First-principles data

Formula, Space group, Functional, Remark, Excess enthalpy over a mechanical mixture of C2/c BiO2 and C2/c SbO2 [meV per atom]
triclinic Bi3SbO8, P-1, r²SCAN+D3(BJ)-ATM, doubtful: it includes the strain energy of another functional's geometry, -107.6
BiSbO4, P1, HSE06, doubtful: it includes the strain energy of another functional's geometry, -2.386